First-principles data

Al6P2AsSb3 (P3m1) by SevenNet-l3i5 (machine-learned potential) (remark: without LO-TO splitting) -> highest Γ-point phonon frequency 402 cm⁻¹